r2SCAN+rVV10 predicts that TiSi2(010) (Cmcm) grown on hexagonal Mg(0001) has a work of separation per unit area of 1.95 J m-2, a minimum interfacial distance of 2.72 Å and a work function of TiSi2 minus that of Mg of 0.0647 eV.
r2SCAN+rVV10 predicts that orthorhombic Gd3GaO6(110) grown on TiO2(101) (P42/mnm) has a work of separation per unit area of 1.02 J m-2, a minimum interfacial distance of 1.94 Å and an interface dipole barrier of -1.43 eV.
r2SCAN+rVV10 predicts that orthorhombic TaNi3(010) grown on cubic Ti2C(100) has a work of separation per unit area of 5.12 J m-2, a minimum interfacial distance of 1.87 Å and a work function of TaNi3 minus that of Ti2C of 0.904 eV.
r2SCAN+rVV10 predicts that Fm-3m Mg2Si(111) on R-3m Sb2Te3(0001) has a work of separation per unit area of 0.622 J m-2, a minimum interfacial distance of 2.92 Å and an interface dipole barrier of -1.27 eV.
r2SCAN+rVV10 gives Fm-3m Al(100) on P21/m ZrSe3(001) (remark: this method failed a lab check: work of separation) a work of separation per unit area of 0.777 J m-2.
r2SCAN+rVV10 predicts that cubic TiN(100) grown on cubic KZnF3(100), fit 2 (remark: this method failed a lab check: work of separation) has a work of separation per unit area of 1.24 J m-2.
r2SCAN+rVV10 predicts that hexagonal Cr2AlC(0001) grown on orthorhombic Sr2Si(001) (remark: this method failed a lab check: work of separation) has a work of separation per unit area of 2.16 J m-2.
r2SCAN+rVV10 predicts that β-Ta2N(0001) grown on orthorhombic RuAs2(010) (remark: this method failed a lab check: work of separation) has a work of separation per unit area of 4.18 J m-2.
r2SCAN+rVV10 gives hexagonal Mg(0001) grown on cubic Mo3Si(100) a work of separation per unit area of 2.33 J m-2, a minimum interfacial distance of 2.64 Å and a work function of Mg minus that of Mo3Si of -0.256 eV.
r2SCAN+rVV10 predicts that R-3m Bi(01-12) on Aea2 Si2CN4(100) (remark: this method failed a lab check: work of separation) has a work of separation per unit area of 0.558 J m-2.
r2SCAN+rVV10 gives monoclinic Nb2Se3(10-1) grown on cubic TiC(100) a work of separation per unit area of 0.535 J m-2, a minimum interfacial distance of 2.90 Å and a work function of Nb2Se3 minus that of TiC of 0.225 eV.
r2SCAN+rVV10 gives P63/mmc Tb(0001) on P6/mmm ZrB2(10-11) a work of separation per unit area of 3.16 J m-2, a minimum interfacial distance of 2.58 Å and a work function of Tb minus that of ZrB2 of -0.789 eV.